Formula & Space group & Case & lab value & Theory & Remark & Result \\
\hline
Sc$_{2}$GeTe$_{4}$ & R$\bar{3}$m & - & - & the Wannier-Mott model (on r²SCAN's masses and permittivity) & by the Wannier-Mott model & theoretical excitonic binding energy entering the optical bandgap 0.03 eV \\
Sr$_{4}$SbAsO & I4mm & - & - & DFT-HSE06 & - & theoretical smallest direct gap 1.82 eV \\
intermetallic La$_{2}$Th$_{3}$ & R$\bar{3}$m & - & - & r²SCAN+rVV10 & - & magnetic moment per atom 0.0 μ_B/atom \\
intermetallic ScTi$_{2}$Al$_{5}$ & P4/mmm & - & - & DFT-PBEsol & - & shear modulus of elasticity 71 GPa; E-modulus 172 GPa \\
InZr$_{3}$C$_{2}$ MAX phase & - & - & - & r²SCAN, with independent particles & - & imaginary refractive index k of the film at 193 nm 1.88; n$_{film}$(193 nm) 1.81; thickness giving an optical density (OD) of 3 at a wavelength of 193 nm 57 nm \\
hafnium niobium boride Hf$_{3}$Nb$_{2}$B$_{6}$ & Cmmm & - & - & Eliashberg theory (on r²SCAN's linear response, with PBEsol's spin-orbit correction) & - & Sommerfeld coefficient γ (r2SCAN, SOC-corrected where applicable) 8.25 mJ/(mol K²); r2SCAN superconducting critical temperature from the anisotropic Eliashberg equations with any spin–orbit coupling (SOC) correction applied 0.0 K; electron-phonon coupling parameter λ$_{el}$-ph 0.27; superconducting transition temperature from isotropic Eliashberg theory 0.0 K; r2SCAN λ⟨ω²⟩ with spin-orbit correction where applied 653 meV²; Allen-Dynes logarithmic average frequency ω$_{ln}$ (r2SCAN, any SOC correction included) 35.4 meV \\
chromium oxide Cr$_{6}$O$_{11}$ & P$\bar{1}$ & (010) facet & - & DFT-r2SCAN & - & electron work function 5.4 eV \\
NaSbI$_{4}$ & C2/m & - & - & r²SCAN+rVV10 & - & shear modulus of elasticity 7 GPa; E-modulus 18 GPa \\
gadolinium indium oxide Gd$_{3}$InO$_{6}$ & R$\bar{3}$ & - & - & r²SCAN, with HSE06's ε∞ & - & frequency of the highest optical mode at the Γ point (LO–TO splitting included) 608 cm⁻¹; birefringence Δn at zero frequency 0.25 \\
intermetallic Pd$_{5}$Au$_{2}$ & C2/c & - & - & DFT-r2SCAN & - & density ρ 13.95 g/cm3; energy above the lowest-energy combination of other phases 39 meV atom⁻¹; E$_{coh}$ 3.91 eV/atom; density of states at the Fermi energy 1.11 per eV per atom \\
copper gold ruthenium oxide CuAu$_{2}$RuO$_{4}$ & P2/m & - & - & r²SCAN+U & - & E$_{f}$ -0.7 eV/atom \\
Cu2Sb-type MnAlGe & P4/nmm & - & saturation moment per atom 0.567 μB (Cu2Sb type) & DFT-r2SCAN & - & magnetic moment per atom 0.8 μ_B/atom \\
lutetium aluminum carbide LuAl$_{3}$C$_{3}$ & Pbca & - & - & r²SCAN+rVV10 & - & density ρ 5.75 g/cm3; energy above the lowest-energy combination of other phases -88 meV atom⁻¹; E$_{coh}$ 6.05 eV/atom \\
yttrium gallium selenide Y$_{2}$GaSe & Cmcm & - & - & DFT-r2SCAN & - & theoretical bandgap 0.0 eV \\
Cd$_{4}$TeSe$_{3}$ & P$\bar{4}$3m & temperature: 300, carriers: electrons, doping: 18 & - & DFT-r2SCAN & - & n-type power factor anisotropy at 300 K (AMSET, best-axis peak over worst-axis value at the same doping) 1.0; zT_max (n-type, 300 K, assumed κ$_{lat}$) 0.14; electron deformation potential 3.9 eV; ε$_{∞}$ used in AMSET 6.9 \\
Tb4Se5 & I4/m & - & - & DFT-r2SCAN & 4f moments left out & magnetic moment per atom 0.0 μ_B/atom \\
scandium gallium germanide Sc$_{4}$Ga$_{3}$Ge & Imm2 & - & - & DFT-r2SCAN & - & V/N 20 Å3/atom \\
titanium chromium germanide Ti$_{4}$CrGe$_{3}$ & P$\bar{3}$1m & - & - & DFT-r2SCAN & - & E$_{f}$ -0.6 eV/atom \\
Mg$_{2}$SeS & P$\bar{4}$m2 & - & - & DFT-r2SCAN & - & magnetic moment per atom 0.0 μ_B/atom \\
CuPt-ordered In$_{2}$SbAs & - & - & - & r²SCAN+rVV10 & - & magnetic moment per atom 0.0 μ_B/atom \\
alpha-BiSeO$_{3}$Cl & - & - & - & DFT-HSE06 & - & theoretical smallest direct gap 4.76 eV \\
BiSbTeSe2 & R3m & - & - & HSE06 with spin-orbit coupling where it matters, at 300 K & - & HSE06 hole DOS mass 0.60 mₑ \\
Ni3C & R-3c & - & Ni3C (hexagonal, R-3c): formation enthalpy 36 kJ/mol, or 0.0933 eV/atom (298 K) & DFT-PBEsol & - & E$_{f}$ 0.0 eV/atom \\
chalcopyrite InCuSe$_{2}$ & I$\bar{4}$2d & - & - & DFT-r2SCAN & - & magnetic moment per atom 0.0 μ_B/atom \\